DFT results

With the RPA on formation and cohesion (on r²SCAN's orbitals), we obtain for Au₇Pd₃ in C2/m a RPA atomization energy per atom of 3.46 eV atom⁻¹ and a formation energy from exact exchange plus RPA correlation (EXX+RPA) of -0.09 eV atom⁻¹.
With r²SCAN+rVV10, we obtain for LiPbCl3 in Cmcm a density of 4.83 g/cc, a ΔE vs. competing phases of 9 meV atom⁻¹ and an E_coh of 3.45 eV atom⁻¹.
With r²SCAN, we obtain for P4O7Se in P-1 a r2SCAN-calculated ε_inf of 3.01.
Calculations on ZnLi₂SiTe₄ in I4̄ with r²SCAN+rVV10 yield an E_f of -0.61 eV atom⁻¹.
Calculations on antiperovskite PdMn₃N with r²SCAN yield a magnetic moment per atom of 0.00 μB per atom.
Calculations on MgSr₂TeO₆ in C2/m with r²SCAN+rVV10 yield a density of 5.70 g/cc, a ΔE vs. competing phases of -73 meV atom⁻¹ and an E_coh of 5.16 eV atom⁻¹.
With G0W0 with spin-orbit coupling, we obtain for ScRbO₂ in R3̄m a calculated band gap of 5.77 eV.
With r²SCAN, we obtain for MgBa₂SeO₆ in Fm3̄m a cell volume per atom of 12.6 Å³/atom.